At the HSEsol level, CmCdO₂ [P4/mmm] shows a net magnetic moment μ of 1.77 μ_B/atom.
At the DFT-r2SCAN level, the (110) surface of Pd2Au8Ag [C2/m] (7.8 Å film) shows a surface energy γ of 1.26 J/m^2.
At the TM level, Ti substituting for Mo (site 3 of 4) in W2Mo7Pt3 [Pm] (1 in 14) shows a mean density of states in a window of roughly ±0.4 eV centred on EF of 0.861 states/eV per atom.
According to optB86b-vdW, a sheet of WSnS₄ [Pmmn] (1L) has a WF of 6.04 eV.
At the DFT-HSE06 level, MgAg₆Al [P4/mmm] shows a mean density of states in a window of roughly ±0.4 eV centred on EF of 0.243 states/eV per atom.
According to DFT-PBEsol, the (11-20) surface of CoPdNi5 [R3m] (3.8 Å film) has a WF of 4.64 eV.
According to DFT (LDA), the neutral point defect Sᵢ in RbAlS₂ [C2] (32-atom cell, μi = μi(pure element)) (remark: doubtful: it includes the strain energy of another functional's geometry) has an energy of formation of 0.06 eV.
At the DFT-HSE06 level, CaSnS2 [P4/nmm] shows a unit cell dimension a of 4.074 Å, a unit cell dimension c of 11.62 Å, a crystallographic density Dx of 3.836 g/cc, a mean nearest-neighbour (NN) spacing of 2.817 Å and a shortest interatomic distance d_min of 2.786 Å.
At the DFT-HSE06 level, the point defect Cd_Ga in InGaAlSb₃ [P2] (1 in every 4 substituted) shows a calculated largest gap near EF of 0.649 eV and a calculated energy gap between occupied and unoccupied states of 0.000 eV.
At the DFT-r2SCAN level, the point defect Ce_Ba in cubic perovskite BaMoO₃ [Pm3̄m] (Ce doping level: 25%) (remark: doubtful) shows a net magnetic moment of the simulation cell (spin only) of 0.646 μB.
According to PBEsol+SOC, the point defect Sc_Li (site 1 of 2) in Föppl-structure LiO (1 in every 16 substituted) has a net magnetic moment of the simulation cell (spin only) of 1.999 μB, a maximum local spin moment of 0.527 μB and a highest atom-resolved orbital moment mL in absolute value of 0.004 μB.
According to DFT-r2SCAN, a (110)-oriented surface of TaCu₂Al [P4/mmm] (10.1 Å thick layer) has a surface energy γ of 1.99 J/m^2.
At the DFT-HSE06 level, the point defect N_O (site 3 of 5) in MgCrO₄ [C2/m] (1 in every 32 substituted) shows a unit cell dimension a of 9.943 Å, a b-axis lattice constant of 9.157 Å, a unit cell dimension c of 6.760 Å, a mean separation between the doped site and its nearest neighbour (NN) of 1.701 Å and a change in cell volume per atom of 0.538 %.
At the optB88-vdW level, a (001)-oriented surface of SrHN [Cmcm] (16.3 Å thick layer) shows an ionisation energy of 2.93 eV.
At the PBEsol+DMFT level, a (001)-oriented surface of VCr₂ [I4/mmm] (17.2 Å thick layer) shows a maximum PM-phase persistent d-shell moment of 2.183 μB and a largest unscreened (instantaneous) d-shell local moment of 2.944 μB.
According to GAM, C substituting for N (next to 6 Hf) in Hf4ZrTiN6 [P-1] (1 in 12) has a mean density of states in a window of roughly ±0.4 eV centred on EF of 0.342 states/eV per atom.
At the TM level, Rb₂CrCl₄ [I4/mmm] shows a mean density of states in a window of roughly ±0.2 eV centred on EF of 0.129 states/eV per atom, a spin polarisation in the vicinity of the Fermi level of 100 % and a maximum local spin moment of 3.714 μB. In the lab, it shows an ordered moment of 3.8 μB (K2NiF4 type, for Cr, 4.3 K, neutron scattering).
According to r2SCAN+D3(BJ), Se substituting for O (2-fold site) in CuSiO3 [Pmma] (1 in 18) (remark: not the ground state) has a net magnetic moment of the simulation cell (spin only) of 6 μB and a maximum local spin moment of 0.724 μB.
According to HSE12s, the point defect Fe_Ta in TaMoS₄ [R3m] (1 in every 4 substituted) has a mean density of states in a window of roughly ±0.4 eV centred on EF of 0.133 states/eV per atom.
According to SevenNet-0 (machine-learned potential), La₃Rh₂In₃ [P6̄2m] has a bulk modulus B0 of 65 GPa.
At the vdW-DF-cx level, a (112̄0)-oriented surface of InSbTe₂ [R3m] (10.7 Å thick layer) (remark: doubtful: it includes the strain energy of another functional's geometry) shows a surface energy γ of 0.43 J/m^2.
At the BEEF-vdW level, the point defect Br_Ge (site 1 of 2) in Ge-III (1 in every 48 substituted) (remark: doubtful: it includes the strain energy of another functional's geometry) shows a substitution energy E_sub of 0.72 eV.
According to DFT-r2SCAN, vanadium replacing germanium in Hf₃Ge₂ [P4/mbm] (1 in every 12 substituted) has a substitution energy E_sub of 2.68 eV.
At the DFT-HSE06 level, Si substituting for C in CsPbCO3F [P-6m2] (1 in 6) (remark: doubtful: the cell's symmetry or starting geometry may have kept it from a lower structure) shows a substitution energy E_sub of -1.45 eV.